{"formula": "ruthenium diffusion along the Σ11 (113)[1-10] symmetric tilt grain boundary in face-centered cubic iridium", "xc": "PBEsol", "remark": "the same calculation in r2SCAN missed its lab check; not relaxed in its magnetic state", "segregation energy from the energetically most favorable site in bulk iridium (negative if exothermic) [eV]": 0.00}